Q: What does RPBE//rev-vdW-DF2 give for the NH₂-covered Si-terminated HfSi(210) surface (cell axes b < c < a) (supercell area of 1.07 nm²) (remark: not checked against measurements; the surface itself rearranges; at best metastable in rev-vdW-DF2)?
A: The mean formation energy per adsorbate (13.1 per nm², against NH3(g) and H2(g)) is 0.32 eV.

Q: What does r2SCAN+rVV10 on rev-vdW-DF2 geometries give for an ordered monolayer of the phosphonic acid C18H39O3P (R-PO(OH)2 → RPO3H* + H*, R = octadecyl, H* on a surface anion) on pristine Cu₂O(111) (3-molecule cell, 4.84 molecules/nm²) (remark: this kind of calculation missed its lab check; such changes were mostly too negative; a non-stoichiometric surface may be more stable; not every molecule is bonded to the surface; protons moved, so the layer isn't quite the equation's product; includes a rearrangement of the surface)?
A: The change in work function on coating (the step in the vacuum level, with no band bending) is -1.17 eV.

Q: What does CCSD(T)//ωB97X-D3(BJ) give for the gas-phase dissociative ionization e⁻ + NEtMe2 → (CH3)2NCHCH3 + H⁺ + 2 e⁻ (parent molecule: ethyldimethylamine)?
A: The thermochemical threshold energy at 0 K is 17.50 eV.

Q: What does rev-vdW-DF2 give for the elementary step CCHCHCHCCHC* + * → CCHCHCHC* + CHC* on Ir(111) (remark: not checked against measurements)?
A: The reaction energy (each species adsorbed separately) is 0.33 eV.

Task: estimate the rev-vdW-DF2 result for an ordered monolayer of the alcohol C12H26O (R-OH → RO* + H*, R = dodecyl, H* on a surface anion) on bare α-Al2O3(0001) (2.56 molecules per nm², 1 per cell) (remark: not checked against measurements).
Answer: reaction energy per molecule (from the uncoated surface and the gas, negative if favourable) -2.56 eV and reaction energy per area (from the uncoated surface and the gas, negative if favourable) -6.5 eV/nm²

Q: What does ωB97M-V//ωB97X-D3(BJ) give for the gas-phase dissociation AsHPh⁺ → AsPh⁺ + H (remark: not checked against measurements)?
A: The dissociation energy at 0 K is 3.00 eV.

Task: estimate the optB86b-vdW result for anti-aligned bilayer ZrSe₂ under interlayer sliding (initial stacking AbC AcB, final stacking AbC BaC) (biaxially strained by +2%, stacking written from the bottom layer up, anion sites capitalized) (remark: the same calculation in r2SCAN+rVV10 missed its lab check; sensitive to the choice of valence shells).
Answer: width of a shear domain wall (Frenkel-Kontorova model) 4.28 nm

Q: What does detailed balance with unit sticking on optB88-vdW//rev-vdW-DF2 give for Ru(0001) with adsorbed RuF₅ (remark: the same calculation in rev-vdW-DF2 missed its lab check on binding energies)?
A: The log10 of the desorption rate constant in s⁻¹ (200 °C) is -29.1, the log10 of the desorption rate constant in s⁻¹ (300 °C) is -20.9 and the log10 of the desorption rate constant in s⁻¹ (400 °C) is -15.2.